Simulation summary

1. bare monoclinic-phase ZrO2 (-111) substrate, surface Zr atom (bonded to 6 O, and to O of the adsorbate; 1.3 Å below the adsorbate-free surface's top heavy atom) beside intact adsorbed EtCOOH, surface coverage 0.75 nm⁻²: r2SCAN+rVV10 (remark: at best metastable, as a reacted form is lower; a bond of the surface opens) d_min(Zr–O) 2.04 angstrom, maximum Zr–O bond length 2.21 angstrom, surface–adsorbate Zr–O bond length 2.24 angstrom
2. zinc-blende AsGa (F-43m), Ir(Ga) defect, charge +1, spin 1/2, about C3v symmetry, nucleus: Ga with 4 As at 2.45 to 2.46 Å, 8.07 Å from the atom with the most spin, mean of 3 alike: DD-PBE0 on HSE06 geometries (remark: sensitive to the k-mesh; rough, as it's sensitive to the k-mesh; the isotropic part lacks core polarization) ⁶⁹Ga isotropic hyperfine coupling 29.2 MHz, Ga-69 dipolar hyperfine constant A_dip (A∥ = A_iso + 2A_dip) 1.00 MHz
3. polar orthorhombic HfO2 (Pca21), In(Hf) defect, charge +1, spin 1, about C1 symmetry, nucleus: O with 3 Hf at 2.04 to 2.25 Å, 2.42 Å from the atom with the most spin: HSE06 hybrid DFT (remark: a lower, rearranged state exists; the electron may be partly the host's own) smallest-magnitude principal value of the ¹⁷O hyperfine tensor 0.79 MHz, intermediate-magnitude principal value of the ¹⁷O hyperfine tensor 1.96 MHz, ¹⁷O HFC principal value Aii (greatest in magnitude) -49.1 MHz, core-polarisation term of the isotropic ¹⁷O HFCC 14.6 MHz
4. zinc-blende InP (F-43m), v(In)-H(i) complex, charge -1, spin 1/2, about Cs symmetry, nucleus: In with 4 P at 2.55 to 2.57 Å, 2.56 Å from the atom with the most spin: PBEsol on HSE06 geometries site spin magnetisation (Voronoi-cell integration) 0.004 electrons
5. C-type dysprosium sesquioxide, Pt replacing Dy, on the 24d site with 6 O neighbours at a mean 2.28 Å: r2SCAN with HSE06 band edges (remark: a charge may not be stable) E_ZPL (electron capture, initial charge 0) 2.84 eV, structural relaxation energy after a defect of charge 0 captures an electron 1.42 eV, ⟨ħω⟩ (e⁻ capture, initial q = 0) 43 meV, configuration-coordinate crossing-point barrier for electron capture by the 0 charge state 0.35 eV, PL band width W(300 K) for electron capture by the 0 state 0.71 eV
6. wurtzite BeO, F(O) defect, total magnetic moment 0 μB for q = -1 and 1 μB for q = -2: DD-r2SCAN (remark: one charge is never the lowest (negative U); such values missed their lab check) emission linewidth at 0 K for hole capture by the -2 charge state 0.87 eV
7. amorphous In-Zn-O with In:Zn = 1:5, O atom (neighbours Zn at 1.88 Å (which has 4 O), Zn at 1.94 Å (4 O), Zn at 2.02 Å (4 O), In at 2.15 Å (6 O)), non-defective cell, melt-quench realization 4, spectrum broadened by 1 eV, photon energies calibrated using the experimental ZnO peak: r2SCAN with a full core hole (remark: such values missed their lab check; a learned potential made the glass) O K-edge XANES onset energy at σ = 0.25 Mb 532.29 eV, absorption-weighted mean photon energy ⟨E⟩ at the O K edge from 528 to 548 eV 538.74 eV, O K-edge XANES peak energy (peak 1 of 2) 535.2 eV, E_peak (O K-edge XAS, 2nd of 2 peaks) 537.8 eV
8. amorphous-phase In2O3, In atom (bonded to 5 O; 3.52 Å from the defect) at interstitial H (charge -1; as a hydroxyl; nearest metals In at 2.5 Å, In at 2.7 Å, In at 2.9 Å, In at 2.9 Å and In at 3.1 Å): HSE06 on r2SCAN geometries (remark: such values missed their lab check, which had only other elements; a learned potential made the glass; the structure isn't a minimum in HSE06; it may ionize in a larger cell; metals trap two of the electrons, and in HSE06 such forms are almost never as stable as charge +1) ¹¹⁵In C_Q -171 MHz
9. cassiterite (O2Sn), C(O) defect, total magnetization 0 μB (charge +4) and 1 μB (charge +3), defect in a metastable atomic configuration at charges +4 and +3: HISS + one-dimensional multiphonon theory with HSE06 coupling (remark: it has rearranged away from the named sites; one charge is never the lowest (negative U); the same atoms are lower as another defect; an unsure charge correction; from an extrapolated curve; such values missed their lab check badly, and real capture can be far faster) electron capture cross section by direct multiphonon emission at room temperature for the defect in charge state +4 1.3e-13 cm²
10. (0001)-oriented wurtzite Al0.67Sc0.33N between shorted (110)-oriented molybdenum electrodes, 8 cation planes thick, ordered alloy with zigzag chains of the rarer cation, bcc Mo strained to fit the film, single domain, with 1/3 O added for each outermost cation at its top interface, polarized away from the top interface: r2SCAN+rVV10 (remark: not checked against measurements) average out-of-plane polar cation–anion displacement in the bulk 0.50 angstrom
11. the gas-phase ligand exchange In(CH3)3 + GeH4 → InH(CH3)2 + GeH3CH3: PBE0-D3(BJ)//ωB97X-D3(BJ) (remark: not checked against measurements) heat of reaction ΔH at 298 K -8.9 kJ mol⁻¹
12. α-quartz O2Si (P3221), P(Si)-v(Si) complex, spin state with total moment 1 μB for defect charge -2 and 0 μB for defect charge -3, metastable form of the defect at charge -3: r2SCAN meta-GGA (remark: one charge is never the lowest (negative U); an unsure charge correction; one vibration describes it poorly; such barriers missed their lab check, and real ones can be far lower) ΔEb for electron capture, q = -2 (classical, from potential energy curves along the configuration coordinate) 0.01 eV, Eb (Marcus), electron capture, q = -2 0.06 eV, Marcus hole-capture barrier, q = -3 1.64 eV
13. clean anatase TiO2(101), C atom (bonded to 3 F and C) of intact adsorbed CF3COOH, surface coverage 0.86 nm⁻²: r2SCAN+rVV10 d_min(C–F) 1.33 angstrom, maximum C–F bond length 1.34 angstrom, C–C bond length 1.55 angstrom, height relative to the topmost heavy atom of the surface before adsorption 2.8 angstrom
14. free film of layered hexagonal (P63/mmc) GaN, bare surfaces, thermodynamic estimate from bulk and surface energies alone: one-shot HSE06 on r2SCAN+rVV10 orbitals and geometries (remark: the same calculation in r2SCAN+rVV10 missed its lab check; rough under about 2 nm) thickness below which it is more stable than the wurtzite (P63mc) phase (at that phase's density) 0.85 nm
15. zeta-Nb2O5, K(Nb) defect, μi = μi(pure element) for every species: HSE06 hybrid DFT (remark: a hybrid suits this metal reservoir poorly; not checked against measurements) formation energy in the -2 charge state with the Fermi level at the valence band maximum 13.97 eV, formation energy in the -4 charge state with the Fermi level at the valence band maximum 18.29 eV
16. amorphous In-Ga-Zn oxide (In:Ga:Zn = 10:1:1), O atom (bonded to 3 In and 1 Ga; 2.64 Å from the defect) at an O vacancy holding one H (charge +1; as H on metal; the missing O was bonded to 3 In and 1 Ga; nearest metals Ga at 1.8 Å, In at 2.2 Å, In at 2.5 Å, In at 2.8 Å and In at 3.6 Å): LAK on r2SCAN geometries (remark: such values missed their lab check; a learned potential made the glass; the structure isn't a minimum in HSE06) ¹⁷O NMR quadrupolar coupling parameter C_Q -1.78 MHz
17. reaction 7/3 Ti(C6H6)2(g) + 7 SiH2Cl2(g) → TiSi2(s) + 4/3 TiCl3(g) + 7/3 C6H6(g) + 5 SiCl2(g) + 7 C2H2(g) + 7 H2(g): rev-vdW-DF2 (remark: this method missed its lab check, putting depositions too far uphill) electronic reaction energy ΔEr 21.45 eV, reaction free energy at 200 °C with each gas at 1 bar 10.61 eV, reaction free energy at 300 °C with each gas at 1 bar 8.59 eV, reaction free energy at 400 °C with each gas at 1 bar 6.55 eV
18. aqueous HCl etching of the Ge-O bond in a Ge(GeH3)3-OGeH3 cluster modelling native germanium oxide, 3 additional explicit water molecules, 1 M preassociated etchant, direct pathway without an adduct, not the lowest pathway found: LC-ωPBE-D3(BJ)/SMD//B3LYP-D4 (remark: this method missed its lab check) Δ‡G at 25 °C (greatest increase from the reactants or any preceding local minimum) 25.8 kJ mol⁻¹
19. pristine Ir(111), ordered monolayer of the alcohol C10H5F17O (R-OH → RO* + ½ H2, R = 1H,1H,2H,2H-perfluorodecyl), 2.62 molecules/nm², 1 per cell: rev-vdW-DF2 (remark: not checked against measurements; a thicker slab probably binds a little more strongly) monolayer formation energy per molecule from the uncoated substrate and the vapor (negative values favorable) -0.57 eV, energy change per unit area on reaction of the gas with the uncoated surface (negative if energy is released) -1.5 eV/nm²
20. gas-phase abstraction Co(tmeda)Cl2 + CH3 → Co(CH3N(CH2)CH2CH2N(CH3)CH3)Cl2 + CH4, tmeda: tetramethylethylenediamine: ωB97X-D3(BJ) (remark: spin-contaminated) ΔS_rxn at 298 K and 1 bar -15.5 J/(mol K), ZPE contribution to the enthalpy of reaction 7.6 kJ mol⁻¹
21. the reaction Sc(Me-amd)Cp2(g) + 1/3 Si3H8(g) → ScSi(s) + 2 CpH(g) + C2H4(g) + 2 HCN(g) + 11/6 H2(g), Me-amd: N,N'-dimethylacetamidinate: RPBE//rev-vdW-DF2 (remark: this method missed its lab check, putting depositions too far uphill) electronic reaction energy ΔEr 5.06 eV, reaction free energy at 200 °C with each gas at 1 bar 0.85 eV, reaction free energy at 300 °C with each gas at 1 bar 0.09 eV, reaction free energy at 400 °C with each gas at 1 bar -0.68 eV
22. amorphous In-Ga-Zn oxide (In:Ga:Zn = 1:4:1), Ga atom (neighbours O at 1.87, 1.88, 1.91, 1.94 and 2.30 Å; nearest metal Zn at 2.98 Å; 2.84 Å from the defect) at interstitial H (charge +1; as a hydroxyl; nearest metals Ga at 2.3 Å, In at 2.5 Å, In at 2.5 Å, Ga at 2.6 Å and Ga at 2.8 Å): r2SCAN meta-GGA (remark: not checked against measurements; a learned potential made the glass; without the cell's charged background, about 0.2 eV higher per unit of positive charge; with the core hole its sign may differ) Ga 1s binding energy shift in the initial-state approximation, relative to the Ga mean in the pristine film 0.48 eV, Ga 1s binding energy shift without final-state effects, relative to the same atom in the absence of the defect 0.48 eV
23. CF3CHO* dissociation to CF3CO* + H* at the (100) surface of rhodium: optB88-vdW//rev-vdW-DF2 (remark: the same calculation in rev-vdW-DF2 missed its lab check) forward activation barrier from the adsorbed reactant 0.14 eV, ETS relative to the gas-phase reactant -1.38 eV
24. polar orthorhombic (Pca21) HfO2 with Sc on 6.25% of the cation sites and compensating vacancies on 1.56% of the O sites, coherent with the (111) plane of the polar phase at -2% biaxial strain, in its own most stable orientation, one SQS supercell (Hf30Sc2O63): HSE06 on r2SCAN+rVV10 geometries (remark: not checked against measurements) shift of the highest occupied level from its position in the polar Pca2_1 film, using anion alignment 0.00 eV, conduction band edge relative to that of the polar Pca21 film, with levels aligned at the anions 0.01 eV
25. Mo(110) surface with a 1/2 ML (2×1) oxygen overlayer in threefold sites, N atom (bonded to 2 C and Hf; one of 2 alike) of intact adsorbed Hf(NEtMe)4, surface coverage 0.55 nm⁻²: r2SCAN ΔSCF on r2SCAN+rVV10 geometries (remark: not checked against measurements; at best metastable, as a reacted form is lower) core-level N 1s binding-energy shift (relative to N bonded to 2 C and Hf in gaseous Hf(NEtMe)4, after adding the adsorbate-free surface's work function) -0.35 eV, initial-state part of the N 1s shift (relative to N bonded to 2 C and Hf in gaseous Hf(NEtMe)4, after adding the adsorbate-free surface's work function) 1.22 eV, final-state (screening) part of the N 1s shift (relative to N bonded to 2 C and Hf in gaseous Hf(NEtMe)4, after adding the adsorbate-free surface's work function) -1.57 eV
26. zircon-type HfO4Si, B(Si)-v(O) complex, charge +2, spin 1/2, about Cs symmetry, nucleus: O with 1 B at 1.34 Å and 2 Hf at 2.19 to 2.31 Å, 2.39 Å from the atom with the most spin, mean of 2 alike: r2SCAN on HSE06 geometries (remark: in a test radical the isotropic part was over 25% off the all-electron value) ¹⁷O A_iso -8.93 MHz, A_dip(¹⁷O) (A∥ = A_iso + 2A_dip) -14.7 MHz
27. CoSi (P213), free-standing 0.76 nm thick (111) film, 12 atomic layers, unlike faces with the top one Co-terminated and cut 0.71 Å above the next Si layer, with 3 Cl atoms/nm² adsorbed in an ordered layer on the top face: RPBE on rescaled r2SCAN geometries (remark: functionals differ widely on its moments) density of states at the Fermi energy per conductor atom 0.620 states/(eV atom)
28. one F atom on free-standing graphene with a divacancy whose 4 rim atoms are replaced by N: transition-state theory on rev-vdW-DF2 on r2SCAN+rVV10 geometries (remark: not checked against measurements; the atom probably desorbs more easily than it passes; rough, by a factor of ten or more; no tunnelling) log10 of the hopping rate in 1/s over the barrier through the sheet, from the landing position at 25 °C -22.6, log10 of the hopping rate in 1/s over the barrier through the sheet, from the landing position at 400 °C -3.1
29. aluminum substituted on an Mo site at the coincidence interface of tetragonal MoSi2(110) with ruthenium(0001), substituting on the most compressed Mo site, solute coverage 1 atom/1.24 nm², coincidence of 7:19 surface cells, twist angle 4.2°, in-plane strain in Ru of 1.6% and 1.3%: r2SCAN meta-GGA (remark: not checked against measurements; an idealized interface, with no sites tried inside the Ru; a lower structure may exist; a lower, rearranged form isn't counted) energy change on moving the solute from a substitutional site in bulk MoSi2 to the segregation site -2.04 eV
30. splitting in aqueous solution, by the F⁻ anion with the NH4⁺ cation, of the Si–N bond in the Si(NH2)(OH)2-NHSiH3 cluster used to model silicon nitride, 3 additional explicit water molecules, 1 M preassociated etchant, associative pathway: r2SCAN-D4/SMD//B3LYP-D4 (remark: this method missed its lab check) G(reactant complex) − G(separated reactants) at 25 °C 9.0 kJ mol⁻¹, activation free energy from the separated reactants to the first transition state (Si–F bond formation) at 25 °C 36.2 kJ mol⁻¹, G_rel of the 1st intermediate (adduct, T = 25 °C, referenced to separated reactants) 22.2 kJ mol⁻¹, Gibbs free energy of the second transition state (H transfer) relative to the separated reactants at 25 °C 30.7 kJ mol⁻¹, ΔG of the second intermediate vs. separated reactants (adduct, 25 °C) 13.9 kJ mol⁻¹, Gibbs energy of the third activated complex (breaking of the Si-N bond and transfer of H) minus that of the separated reactants at 25 °C 20.6 kJ mol⁻¹
31. oxygen vacancy (V_O) in amorphous indium germanium oxide with In:Ge = 5:1, site-averaged: HSE06 (relaxed in HSE06) (remark: a learned potential made the glass; not checked against measurements; the RPA puts such levels lower in energy; some of its traps are shallow in r2SCAN, and may ionise in a larger cell; leaves out sites that trap nothing; at some sites another trap is over 1 eV lower) (2+/0) transition level below the conduction band -0.37 eV, Ec − E(+2/0), both charge states taken after any downhill hop -0.50 eV, depth of the +2/0 charge-transition level below the conduction-band minimum, same site for both charge states -0.23 eV
32. SiMe3(NMe2) adsorbed on bare amorphous Al2O3, coverage 0.90 × 10¹⁴ cm⁻², molecular state: r2SCAN+rVV10 (remark: not checked against measurements; one small patch, and a learned potential made the glass; at best metastable, as a reacted form is lower in r2SCAN+rVV10) binding energy to the surface (negative if bound) -1.95 eV